hybrid DFT (HSE06) gives a F(i)^0 center in NiLaO6At [P312, #149] (27-atom simulation cell) a computed highest occupied to lowest unoccupied eigenvalue gap of 1.086 eV, a total spin magnetic moment of the cell of 1 Bohr magnetons and a maximum site-projected spin moment of 0.145 Bohr magnetons.
MS0 predicts that a S(N) center (site 2 of 4) in In2NP [P3m1, #156] (1 out of 12) has a computed highest occupied to lowest unoccupied eigenvalue gap of 0.000 eV.
hybrid DFT (HSE06) predicts that a neutral Ni vacancy (4-fold site) in HfZrTiPdNi3As4 [P1] (33-atom cell) has a computed highest occupied to lowest unoccupied eigenvalue gap of 0.000 eV.
hybrid DFT (HSE06) predicts that CrCaF6 [R-3, #148] has a computed highest occupied to lowest unoccupied eigenvalue gap of 3.221 eV and a maximum site-projected spin moment of 1.742 Bohr magnetons.
DFT (LDA) gives SnCu2S3 [Cc, #9] a computed highest occupied to lowest unoccupied eigenvalue gap of 0.032 eV.
CAM-B3LYP gives a Sb(Mg) center (next to 3 Se and 1 Te) in Cd4Mg2Se3Te3 [Cm, #8] (1 out of 6) a computed highest occupied to lowest unoccupied eigenvalue gap of 3.284 eV, a total spin magnetic moment of the cell of 1 Bohr magnetons and a maximum site-projected spin moment of 0.428 Bohr magnetons.
DFT-PBEsol predicts that a Ge(Bi) center in VBiZn2O6 [P-1, #2] (1 out of 4) has a computed highest occupied to lowest unoccupied eigenvalue gap of 0.570 eV.
DFT (r2SCAN) gives a Sn(In) center (next to 3 As and 1 P) in Ga3In4P3As4 [Cm, #8] (1 out of 12) a computed highest occupied to lowest unoccupied eigenvalue gap of 0.000 eV and a computed largest energy gap near the Fermi level of 0.207 eV.